HfSSe (P3m1, no. 156) by rev-vdW-DF2 → cell volume per atom 23 Å³ per atom
TiTa₂C₃ (Immm, no. 71) by SevenNet-0 (machine-learned potential) → cell volume per atom 11 Å³ per atom
GaLaSe₃ (Pm3̄m, no. 221) by GGA-PBE → cell volume per atom 25 Å³ per atom
FeYBC (P4mm, no. 99) by GGA-PBEsol → cell volume per atom 12 Å³ per atom
Lu2NiAlO6 (P4/mmm), at 4.5 GPa by GGA-PBE → cell volume per atom 10 Å³ per atom
TaPb₂ScO₆ (Amm2, no. 38) by TPSS → cell volume per atom 14 Å³ per atom
WS₃ (Pm3̄m, no. 221), -1.2% (111) biaxial strain by PET-OMAD-S (machine-learned potential) → cell volume per atom 25 Å³ per atom
GaSc₄YN₆ (P4mm, no. 99) by PET-MAD-S 1.6 (machine-learned potential) → cell volume per atom 12 Å³ per atom